Simulation summary

Crystal; Space group; Method; Result
Cu2Bi2CaO4Se2; I4/mmm; r2SCAN+rVV10; "states at the Fermi level per eV per atom of its element (Ca 3d) 0.042; states at the Fermi level per eV per atom of its element (Bi 6s) 0.13; states at the Fermi level per eV per atom of its element (Bi 6p) 0.073; states at the Fermi level per eV per atom of its element (Cu 3d) 0.47; states at the Fermi level per eV per atom of its element (O 2p) 0.46; states at the Fermi level per eV per atom of its element (Se 4p) 0.85"
Na2Sr6Rh; Fm-3m; DFT (r2SCAN); "states at the Fermi level per eV per atom of its element (Sr 4d) 0.61; states at the Fermi level per eV per atom of its element (Rh 4d) 0.11"
NiPd2Si; Cmcm; DFT (r2SCAN); "states at the Fermi level per eV per atom of its element (Pd 4d) 0.21; states at the Fermi level per eV per atom of its element (Ni 3d) 0.69; states at the Fermi level per eV per atom of its element (Si 3p) 0.29"
ordered Hf0.5Zr0.5Al; Amm2; DFT (r2SCAN); "states at the Fermi level per eV per atom of its element (Hf 5d) 0.83; states at the Fermi level per eV per atom of its element (Zr 4d) 0.89; states at the Fermi level per eV per atom of its element (Al 3p) 0.16"
W2O4(PO4); P212121; r2SCAN+U; "states at the Fermi level per eV per atom of its element (W 5d) 0.25; states at the Fermi level per eV per atom of its element (P 3p) 0.005; states at the Fermi level per eV per atom of its element (O 2p) 0.024"
Hg3Se2S; Cc; r2SCAN+rVV10; "states at the Fermi level per eV per atom of its element (Hg 5d) 0.002; states at the Fermi level per eV per atom of its element (Se 4p) 0.011; states at the Fermi level per eV per atom of its element (S 3p) 0.009"
Y6GeAs2Te3; C2/m; r2SCAN+rVV10; "states at the Fermi level per eV per atom of its element (Y 4d) 0.55; states at the Fermi level per eV per atom of its element (Ge 4s) 0.003; states at the Fermi level per eV per atom of its element (Ge 4p) 0.097; states at the Fermi level per eV per atom of its element (As 4s) 0.003; states at the Fermi level per eV per atom of its element (As 4p) 0.059; states at the Fermi level per eV per atom of its element (Te 5s) 0.003"
Ga2Er; P6/mmm; DFT (r2SCAN); "states at the Fermi level per eV per atom of its element (Er 5d) 0.66; states at the Fermi level per eV per atom of its element (Ga 4s) 0.012; states at the Fermi level per eV per atom of its element (Ga 4p) 0.16"
Rh4Cr; I4/mmm; DFT (r2SCAN); "states at the Fermi level per eV per atom of its element (Cr 3d) 0.64; states at the Fermi level per eV per atom of its element (Rh 4d) 1.03"
PdP4; P21/c; DFT (r2SCAN); "states at the Fermi level per eV per atom of its element (Pd 4d) 0.62; states at the Fermi level per eV per atom of its element (P 3p) 0.30"
YSc2CBi; P4/mmm; DFT (r2SCAN); "states at the Fermi level per eV per atom of its element (Y 4d) 0.79; states at the Fermi level per eV per atom of its element (Sc 3d) 1.03; states at the Fermi level per eV per atom of its element (C 2p) 0.091; states at the Fermi level per eV per atom of its element (Bi 6s) 0.031; states at the Fermi level per eV per atom of its element (Bi 6p) 0.078"
NiLaGe2; Cmcm; DFT (r2SCAN); "states at the Fermi level per eV per atom of its element (La 5d) 0.48; states at the Fermi level per eV per atom of its element (La 4f) 0.088; states at the Fermi level per eV per atom of its element (Ni 3d) 0.55; states at the Fermi level per eV per atom of its element (Ge 4s) 0.042; states at the Fermi level per eV per atom of its element (Ge 4p) 0.26"
CaAu6Sn; P-1; DFT (r2SCAN); "states at the Fermi level per eV per atom of its element (Ca 3d) 0.27; states at the Fermi level per eV per atom of its element (Au 5d) 0.080; states at the Fermi level per eV per atom of its element (Sn 5s) 0.11; states at the Fermi level per eV per atom of its element (Sn 5p) 0.55"
W5P4; I4/m; DFT (r2SCAN); "states at the Fermi level per eV per atom of its element (W 5d) 0.45; states at the Fermi level per eV per atom of its element (P 3p) 0.085"
Y3NiGa2; Pnma; DFT (r2SCAN); "states at the Fermi level per eV per atom of its element (Y 4d) 0.83; states at the Fermi level per eV per atom of its element (Ni 3d) 0.53; states at the Fermi level per eV per atom of its element (Ga 4s) 0.013; states at the Fermi level per eV per atom of its element (Ga 4p) 0.69"
Al5CoLa; P4/mmm; DFT (r2SCAN); "states at the Fermi level per eV per atom of its element (La 5d) 0.38; states at the Fermi level per eV per atom of its element (La 4f) 0.066; states at the Fermi level per eV per atom of its element (Co 3d) 0.47; states at the Fermi level per eV per atom of its element (Al 3p) 0.16"
NbZr5; P-62m; DFT (r2SCAN); "states at the Fermi level per eV per atom of its element (Zr 4d) 1.14; states at the Fermi level per eV per atom of its element (Nb 4d) 1.40"
Co2Zr7Se2; Imm2; DFT (r2SCAN); "states at the Fermi level per eV per atom of its element (Zr 4d) 1.02; states at the Fermi level per eV per atom of its element (Co 3d) 0.83; states at the Fermi level per eV per atom of its element (Se 4p) 0.073"
GaFeMg14; Amm2; DFT (r2SCAN); "states at the Fermi level per eV per atom of its element (Fe 3d) 0.86; states at the Fermi level per eV per atom of its element (Ga 4s) 0.083; states at the Fermi level per eV per atom of its element (Ga 4p) 0.38"
AuRh4Ti3; R-3m; DFT (r2SCAN); "states at the Fermi level per eV per atom of its element (Ti 3d) 0.74; states at the Fermi level per eV per atom of its element (Rh 4d) 0.44; states at the Fermi level per eV per atom of its element (Au 5d) 0.072"
Ru2YGe2; I4/mmm; DFT (r2SCAN); "states at the Fermi level per eV per atom of its element (Y 4d) 0.49; states at the Fermi level per eV per atom of its element (Ru 4d) 0.57; states at the Fermi level per eV per atom of its element (Ge 4s) 0.030; states at the Fermi level per eV per atom of its element (Ge 4p) 0.16"
Sn3CuAs4; Pmn21; r2SCAN+rVV10; "states at the Fermi level per eV per atom of its element (Cu 3d) 0.060; states at the Fermi level per eV per atom of its element (Sn 5s) 0.15; states at the Fermi level per eV per atom of its element (Sn 5p) 0.17; states at the Fermi level per eV per atom of its element (As 4s) 0.044; states at the Fermi level per eV per atom of its element (As 4p) 0.23"
Ti2Nb4Zn3C3; C2/c; DFT (r2SCAN); "states at the Fermi level per eV per atom of its element (Ti 3d) 1.08; states at the Fermi level per eV per atom of its element (Nb 4d) 0.84; states at the Fermi level per eV per atom of its element (Zn 3d) 0.025; states at the Fermi level per eV per atom of its element (C 2p) 0.066"
RhRu3Y4; P4/mmm; DFT (r2SCAN); "states at the Fermi level per eV per atom of its element (Y 4d) 0.35; states at the Fermi level per eV per atom of its element (Ru 4d) 0.51; states at the Fermi level per eV per atom of its element (Rh 4d) 0.35"
Zn3Pd2Nb; P4/mmm; DFT (r2SCAN); "states at the Fermi level per eV per atom of its element (Nb 4d) 0.78; states at the Fermi level per eV per atom of its element (Pd 4d) 0.13; states at the Fermi level per eV per atom of its element (Zn 3d) 0.009"
hafnium(IV) telluride (HfTe2); P63mc; r2SCAN+rVV10; "states at the Fermi level per eV per atom of its element (Hf 5d) 0.27; states at the Fermi level per eV per atom of its element (Te 5s) 0.004; states at the Fermi level per eV per atom of its element (Te 5p) 0.057"
Mn4SrSb12; Im-3; DFT (r2SCAN); "states at the Fermi level per eV per atom of its element (Sr 4d) 0.33; states at the Fermi level per eV per atom of its element (Mn 3d) 0.53; states at the Fermi level per eV per atom of its element (Sb 5s) 0.039; states at the Fermi level per eV per atom of its element (Sb 5p) 0.31"
Y5Sr; Amm2; DFT (r2SCAN); "states at the Fermi level per eV per atom of its element (Sr 4d) 0.68; states at the Fermi level per eV per atom of its element (Y 4d) 0.82"
SnPd8Te2; C2/m; DFT (r2SCAN); "states at the Fermi level per eV per atom of its element (Pd 4d) 0.27; states at the Fermi level per eV per atom of its element (Sn 5s) 0.12; states at the Fermi level per eV per atom of its element (Sn 5p) 0.21; states at the Fermi level per eV per atom of its element (Te 5s) 0.042; states at the Fermi level per eV per atom of its element (Te 5p) 0.46"
Zn9Ni4Hf11; Cmmm; DFT (r2SCAN); "states at the Fermi level per eV per atom of its element (Hf 5d) 0.70; states at the Fermi level per eV per atom of its element (Ni 3d) 0.31; states at the Fermi level per eV per atom of its element (Zn 3d) 0.014"
antiperovskite Sr3PbO; Pm-3m; r2SCAN+rVV10; "states at the Fermi level per eV per atom of its element (Sr 4d) 0.003; states at the Fermi level per eV per atom of its element (Pb 6s) 0.00; states at the Fermi level per eV per atom of its element (Pb 6p) 0.004; states at the Fermi level per eV per atom of its element (O 2p) 0.00"
Mg3VIr4; P4/mmm; DFT (r2SCAN); "states at the Fermi level per eV per atom of its element (V 3d) 0.51; states at the Fermi level per eV per atom of its element (Ir 5d) 0.23"